W-Ru-Al compound WRu₅Al₄ (P4/mmm)
functional: DFT-PBEsol
V/N: 13.5 Å3/atom

MoPt (Pmma), -1% uniaxial strain along [100]
functional: DFT-HSE06
V/N: 14.8 Å3/atom